{"compound": "a-InGaZnO4 (low density, 5.24 g/cc)", "system": "O atom (bonded to 1 In, 2 Ga and 1 Zn; 3.49 Å from the defect) at an O vacancy holding one H (charge +1; as H on metal; the missing O was bonded to 1 Ga and 2 Zn; nearest metals Ga at 1.6 Å, Zn at 2.0 Å, Zn at 2.1 Å, Zn at 3.4 Å and Ga at 3.6 Å)", "method": "LAK on r2SCAN geometries", "remark": "such values missed their lab check; a learned potential made the glass", "quadrupole coupling C_Q of ¹⁷O [MHz]": 3.51}